DFT results

[DFT (PBEsol)] α-cristobalite SiO₂(101) slab bearing 4.9 single silanols (≡Si-OH) per square nanometer of surface, band of the rock of CH3 bonded to N (mixed with the antisymmetric deformation of CH3 bonded to N; Si-N stretch of N bonded to two C and Si; the highest in wavenumber of 4 such; one mode per cell) at the reacting site after the step O-SiMe3* + SiH(NMe2)3 → O-SiH(NMe2)2* + SiMe3(NMe2) (earlier: SiMe3(NMe2) binds at O-H and loses NMe2 as HNMe2), simulation cell of 1.6 nm² (remark: not checked against measurements; the product may have lower forms; rough, from few k-points): infrared intensity per cell, sum of the two in-plane polarizations = 69 km/mol